First-principles data

monoclinic W2SSe3 in Cm, no. 8 by HSE06+D3(BJ) (remark: doubtful: it includes the strain energy of another functional's geometry) -> total-energy difference E − E(ordered Imm2) -1.258 meV/atom